First-principles data

Within LDA, NiO2 (nickel dioxide) (#136) is found to have a mean atomic volume of 8 A^3/atom.